In on Ti's site in amorphous Ti38B25N37, mean over sites by r2SCAN meta-GGA (remark: a learned potential made the glass) => Bader charge of In 1.10 e, In Bader volume 15.4 Å3, atomic magnetic moment of In 0 μ_B, first-neighbour distance of the In atom 2.15 angstrom
bare bixbyite In2O3(111), surface In atom (bonded to 5 O, and to N of the adsorbate; 1.0 Å below the adsorbate-free surface's top heavy atom; one of 2 alike) beside intact adsorbed Hf(NMe2)4, coverage 0.56 per nm² by r2SCAN on r2SCAN+rVV10 geometries => net Bader charge of the indium atom in the ground state 1.89 e, Bader charge of In with the core hole (hole charge included) 2.30 e
zinc-blende InP, complex of selenium substituting for phosphorus and a phosphorus antisite on the indium site, charge +1, atom: In with 3 P at 2.52 to 2.55 Å and 1 Se at 2.62 Å, 2.6 Å from the defect by r2SCAN meta-GGA => net Bader charge on In in the ground state 0.86 e, shift in the QTAIM atomic charge of In from its value in the defect-free crystal 0.04 e